Calculations on tricarbonyl(trimethylenemethane)ruthenium adsorbed on a full inhibitor layer of bis(dimethylamino)dimethylsilane (bound by SiMe2(NMe2)2 → SiC6H17N2* + ½ H2; 1.2 per nm²), less one molecule per cell, on Pt(111) (clean surface) (1.67 nm² cell) with transition-state theory on rev-vdW-DF2//r²SCAN+rVV10 (remark: not checked against measurements; with estimated vibrations) yield an Arrhenius parameter Ea of molecular desorption at 250 °C of 3.35 eV, a log10(k_des/s⁻¹) for molecular desorption at 150 °C of -21.1, a log10(k_des/s⁻¹) for molecular desorption at 250 °C of -13.4 and a log10(k_des/s⁻¹) for molecular desorption at 350 °C of -8.3.
Calculations on an O atom (bonded to 1 In and 2 Ga; 2.73 Å from the defect) at interstitial H (charge -1; as H on metal; nearest metals Zn at 1.6 Å, Ga at 1.8 Å, Ga at 2.7 Å, In at 3.1 Å and Ga at 3.3 Å) in a-InGaZnO4 with LAK on r²SCAN geometries (remark: such values missed their lab check; a learned potential made the glass; usually not the lowest form at this charge) yield a ¹⁷O quadrupole coupling C_Q (eQV_zz/h) of 4.51 MHz.